When CaRu₂S₅O (#8) is calculated with r²SCAN (remark: doubtful: it includes the strain energy of another functional's geometry), the energy of mixing from CaRu2O6 and CaRu2S6 in the P-31m structure is 31.48 meV/atom.